| crystal | symmetry | system | method | principal ¹³C hyperfine value (smallest in size) [MHz] | principal ¹³C hyperfine value (middle in size) [MHz] | principal ¹³C hyperfine value (largest in size) [MHz] | core-polarization part of the isotropic ¹³C hyperfine coupling [MHz] |
|---|---|---|---|---|---|---|---|
| 3C-SiC | #216 | point defect Be_Si, 3C polytype, charge 0, spin 1, about C2v symmetry, nucleus: C with 4 Si at 1.89 to 1.90 Å, 3.0 Å from the atom with the most spin, mean of 4 alike | HSE06 | 2.26 | 2.34 | 10.4 | -2.87 |
| cubic C | #227 | point defect Zn_C, charge 0, spin 1, about C2v symmetry, nucleus: C with 4 C at 1.53 to 1.55 Å, 2.34 Å from the atom with the most spin, mean of 6 alike | HSE06 | 10.7 | 10.9 | 18.8 | -2.56 |